Zr2CN (P4/mmm), (110) surface, 4.7 Å film by RPBE => DOS within ~0.2 eV of E_F 0.314 states/eV per atom
LuY (#166) by DFT-PBEsol => DOS within ~0.2 eV of E_F 1.415 states/eV per atom
ordered Hf0.5Zr0.5N (#141) by DFT (LDA) => DOS within ~0.2 eV of E_F 0.300 states/eV per atom
body-centered cubic K by DFT (r2SCAN) => DOS within ~0.2 eV of E_F 0.696 states/eV per atom, average v_F 8.914 10⁵ m/s